Simulation summary

Sn3Ba2O8 (C2/m, No. 12) / DFT (r2SCAN) / phonon free energy at 50 K: 59 meV per atom / phonon free energy at 100 K: 57 meV per atom / phonon free energy at 200 K: 46 meV per atom / phonon free energy at 298 K: 27 meV per atom / phonon free energy at 600 K: -69 meV per atom / phonon free energy at 1000 K: -253 meV per atom
CsAl(NH2)4 (P4/n) / r2SCAN+rVV10 / phonon free energy at 50 K: 205 meV per atom / phonon free energy at 100 K: 203 meV per atom / phonon free energy at 200 K: 194 meV per atom / phonon free energy at 298 K: 181 meV per atom / phonon free energy at 600 K: 116 meV per atom / phonon free energy at 1000 K: -10 meV per atom
spinel zinc thiochromite / DFT (r2SCAN) / phonon free energy at 50 K: 46 meV per atom / phonon free energy at 100 K: 45 meV per atom / phonon free energy at 200 K: 34 meV per atom / phonon free energy at 298 K: 13 meV per atom / phonon free energy at 600 K: -90 meV per atom / phonon free energy at 1000 K: -285 meV per atom
Cs2AgCl3 (Pnma) / r2SCAN+rVV10 / phonon free energy at 50 K: 16 meV per atom / phonon free energy at 100 K: 7 meV per atom / phonon free energy at 200 K: -25 meV per atom / phonon free energy at 298 K: -70 meV per atom / phonon free energy at 600 K: -251 meV per atom / phonon free energy at 1000 K: -550 meV per atom